Calculated properties

When a H interstitial adjacent to a B-on-Be substitution in bromellite (BeO) (charge 0, Cs symmetry, local vibrational mode: the highest of 3, mainly a stretch of B-H) is calculated with r2SCAN meta-GGA (remark: the neighbours' giving way would lower it by roughly 1%), the anharmonic fundamental frequency in the independent-mode approximation is 2952 cm^-1, the anharmonic v = 0 → 2 transition wavenumber is 5850 cm^-1, the anharmonic fundamental frequency with H replaced by D is 2163 cm^-1, the ν(H)/ν(D) (anharmonic) is 1.365 and the relative anharmonic correction to the harmonic frequency is -1.8 %.